Computed values

Ge1 Si1 Ti1 (Fdd2), neutral germanium monovacancy, 36-atom cell / DFT-r2SCAN / average nearest-neighbor outward relaxation at the defect site: -0.044 Å / greatest distance moved by any host atom: 0.148 Å